Computed values

compound & symmetry & case & functional & remark & result \\
\hline
monoclinic Ag₂In₂SeS₃ & No. 5 & +1% biaxial strain in the (001) plane & HSE12 & - & lowest q = 0 optical phonon frequency ν_opt (minus sign if imaginary) 37.55 1/cm \\
triclinic Ag₄Zn₂Si₂Se₃S₅ & No. 1 & +1.5% uniaxial strain along [100] & DFT (r2SCAN) & without LO-TO splitting & top zone-centre optical mode 504 1/cm \\
orthorhombic CaTi₂O₅ & No. 59 & - & DFT (r2SCAN) & without LO-TO splitting & top zone-centre optical mode 883 1/cm \\
tetragonal NbZn₂Al & No. 123 & - & PET-OMAD-S (machine-learned potential) & - & E_form -0.3 eV/atom \\
CdScInO4 & Imma & - & hybrid DFT (HSE06) & doubtful: it includes the strain energy of another functional's geometry & E_mix (ref. CdIn₂O₄ and CdSc₂O₄, both Fd-3m) 20.66 meV atom⁻¹ \\
monoclinic Au₂AgNiIn₂ & No. 5 & +3% biaxial strain in the (010) plane & hybrid DFT (HSE06) & doubtful: it relaxed to a cell whose proportions differ from the given one's by over 8% & N(E) within ~0.2 eV of E_F 0.267 states/eV per atom; strain energy per atom -2.452 meV atom⁻¹; mean in-plane stress (negative in compression) -7.210 GPa \\
monoclinic Ti₄CO & No. 10 & - & MACE-MPA-0 (machine-learned potential) & - & cell volume per atom 13 Å³ per atom \\
monoclinic Se₂S & No. 5 & +1% biaxial strain in the (010) plane & HSE06+D3 & - & calculated minimum direct band gap 2.754 eV \\
Rb2LuGaCl6 & R-3 & - & DFT (LDA) & doubtful: it includes the strain energy of another functional's geometry & E_form -2.0 eV/atom \\
cubic Pt₆AgSb & No. 225 & - & SG4 & - & K_0 238 GPa \\
cubic perovskite CsHgF₃ & - & - & HSE06@PBE & - & calculated minimum direct band gap 4.968 eV \\
Cd3Hg2Te5 & R3m & - & DFT-PBEsol & without LO-TO splitting & top zone-centre optical mode 154 1/cm \\